Calculated properties

Within r²SCAN, PdNiCu$_{4}$ in P4/mmm, No. 123 is found to have a density of states within about 0.2 eV of the Fermi level of 0.443 states/eV per atom.
Within WC, a zinc-for-iron substitution in Fe$_{2}$PtPdSi$_{2}$ in P4mm, No. 99 (1 in 8) is found to have a density of states within about 0.4 eV of the Fermi level of 0.640 states/eV per atom, a spin polarisation near the Fermi level of -63.28 %, a net spin moment of the cell of 11.25 μB and a largest spin moment on one atom of 2.245 μB.
A selenium-for-arsenic substitution in Cs$_{2}$NiAs$_{2}$ in C2/c, No. 15 (1 in 12) was studied in HSE, where its calculated widest gap near the Fermi level equals 1.035 eV, its calculated gap between filled and empty levels equals 1.035 eV, its net spin moment of the cell equals 1 μB and its largest spin moment on one atom equals 0.300 μB.
Within OFR2, a molybdenum-for-ruthenium substitution (site 5 of 5) in Ru$_{5}$Ir$_{2}$Ni$_{3}$ in P3m1, No. 156 (20% Mo) is found to have a density of states within about 0.4 eV of the Fermi level of 1.128 states/eV per atom, a spin polarisation near the Fermi level of -24.25 %, a net spin moment of the cell of 1.853 μB and a largest spin moment on one atom of 0.667 μB.
Within HSE, a neutral molybdenum vacancy in NbW$_{3}$Mo$_{2}$ in P4/mmm, No. 123 (24-atom cell, from the pure elements) (remark: doubtful: it includes the strain energy of another functional's geometry) is found to have a defect formation energy of 4.2 eV.
Te substituting for P (next to 1 Al and 3 In) in InAl3P2As2 in P3m1 (1 in 18) was studied in HSE (remark: doubtful: the cells may be in different spin or electronic states, so their differences needn't come from the stated change), where its calculated widest gap near the Fermi level equals 2.211 eV.
In$_{4}$Al$_{5}$GaAs$_{8}$Bi$_{2}$ in C2, No. 5 was studied in optB88-vdW (remark: doubtful: it includes the strain energy of another functional's geometry), where its energy of mixing from In2Al3As4Bi and In2Ga3As4Bi in the I-4m2 structure equals -2.115 meV/atom.
Within PBEsol+DMFT, Ru substituting for Mn in Mn3Pt in Pm-3m (16.7% Ru) is found to have a largest lasting moment of a d shell in the paramagnet of 2.659 μB and a largest instantaneous moment of a d shell of 3.105 μB.
A neutral interstitial xenon atom in YPd$_{6}$Sb$_{4}$ in P$\bar{6}$m2, No. 187 (33-atom cell) was studied in r²SCAN, where its largest shift of a host atom equals 1.524 Å.
Within HSE, a neutral cobalt-on-aluminum antisite defect in Sc$_{2}$Co$_{3}$Al in R$\bar{3}$m, No. 166 (24-atom cell) (remark: doubtful: the cells may be in different spin or electronic states, so their differences needn't come from the stated change) is found to have a density of states within about 0.4 eV of the Fermi level of 0.451 states/eV per atom.
Within HSE, a (110) slab of HfTi$_{2}$Se in Cmcm, No. 63 (9.9 Å film) is found to have a work function of 3.2 eV.
A phosphorus-for-sulfur substitution in V$_{2}$CS in R$\bar{3}$m, No. 166 (1 in 7) was studied in r²SCAN, where its substitution energy equals 0.8 eV.
Within HISS, CuSnSb in P3m1, No. 156 is found to have a density of states within about 0.4 eV of the Fermi level of 0.343 states/eV per atom.
Li substituting for Mn in MnFeCo2Ni4 in P-4m2 (1 in 4) was studied in PBEsol+DMFT, where its largest lasting moment of a d shell in the paramagnet equals 3.419 μB and its largest instantaneous moment of a d shell equals 3.608 μB.
A neutral hafnium vacancy in Hf$_{3}$Zr$_{3}$PdSb$_{2}$ in P31m, No. 157 (27-atom cell, from the pure elements) was studied in PET-OMAD-S (machine-learned potential), where its defect formation energy equals 2.1 eV.
Within HSE, a (100) slab of Cs$_{2}$CaCl$_{2}$I$_{2}$ in I4/mmm, No. 139 (10.8 Å film) is found to have an electron affinity of 1.3 eV.
Within HSE, ErCuGe in P6$_{3}$mc, No. 186 is found to have a density of states within about 0.2 eV of the Fermi level of 0.124 states/eV per atom, a spin polarisation near the Fermi level of 28.97 % and a largest spin moment on one atom of 3.025 μB.
The (010) surface of TaRuSi in P21/m (7.4 Å film) was studied in vdW-DF2, where its density of states within about 0.2 eV of the Fermi level equals 0.754 states/eV per atom.
Within MEAM (force field), the (101) surface of Mn5Fe2Ni3 in P4/mmm (11.2 Å film) is found to have a surface energy of 1.8 J/m².
Within r²SCAN, a neutral scandium self-interstitial in Sc$_{2}$Mn$_{2}$CSi$_{2}$ in I4/mmm, No. 139 (35-atom cell) is found to have a largest shift of a host atom of 0.313 Å.
Within rVV10+SOC, Co$_{2}$NiGa in P4/mmm, No. 123 is found to have a density of states within about 0.4 eV of the Fermi level of 1.229 states/eV per atom, a largest spin moment on one atom of 1.342 μB and a largest orbital moment on one atom, in size of 0.077 μB.
Within B3LYP, MgZn$_{3}$Bi$_{2}$Sb$_{2}$N$_{8}$ in P1, No. 1 (remark: doubtful: it includes the strain energy of another functional's geometry) is found to have an energy of mixing from Mg2BiSbN4 and Zn2BiSbN4 in the Pmn21 structure of -0.481 meV/atom.
Within r²SCAN, a niobium-for-germanium substitution in A15 Mo$_{3}$Ge (25% Nb) is found to have a density of states within about 0.4 eV of the Fermi level of 0.542 states/eV per atom.
Within GGA-PBEsol, a (10$\bar{1}$0) slab of TiNbGe in P$\bar{6}$2m, No. 189 (5.9 Å film) is found to have a density of states within about 0.2 eV of the Fermi level of 1.244 states/eV per atom.
Within GGA-PBEsol, RhCo$_{4}$ in I4/mmm, No. 139 is found to have an elastic constant C13 of 202.8 GPa, an elastic constant C33 of 302.6 GPa, an elastic constant C44 of 167.8 GPa, a largest spin moment on one atom of 1.706 μB, a Poisson's ratio (Hill average) of 0.295 and a longitudinal speed of sound in a polycrystal of 6.224 km/s.
Within GGA-PBEsol, a neutral copper-on-ruthenium antisite defect in Y$_{2}$Ru$_{3}$Cu in R$\bar{3}$m, No. 166 (24-atom cell, from the pure elements) is found to have a defect formation energy of -0.1 eV.
A neutral interstitial lithium atom in Fr$_{2}$KAgF$_{6}$ in Fm$\bar{3}$m, No. 225 (30-atom cell) was studied in r²SCAN, where its largest shift of a host atom equals 0.640 Å.
Within PET-MAD-S 1.6 (machine-learned potential), a (010) slab of BiSeI in Pnma, No. 62 (8.5 Å film) is found to have a surface energy of 0.3 J/m².
BaMgZnGa2 in I-4m2 was studied in LDA, where its density of states within about 0.2 eV of the Fermi level equals 0.459 states/eV per atom.
A (100) slab of V$_{8}$Mo in I4/mmm, No. 139 (13.4 Å film) was studied in HSE, where its work function equals 3.6 eV.
Within HSE, a (010) slab of Pd$_{4}$CuSn in C2/m, No. 12 (4.3 Å film) (remark: doubtful: it includes the strain energy of another functional's geometry) is found to have a surface energy of 1.4 J/m².
Within r²SCAN, a neutral germanium vacancy in Ti$_{6}$GeSi$_{2}$ in P31m, No. 157 (54-atom cell, from the pure elements) is found to have a defect formation energy of 2.8 eV.